Computed values

1. CdPb<sub>4</sub>Te<sub>5</sub> (110) surface (I4/m, #87), film thickness 7.1 Å: DFT-HSE06 electron affinity 3.2 eV
2. Nb<sub>2</sub>CN (R-3m, #166): DFT-PBEsol E<sub>form</sub> -1.0 eV/atom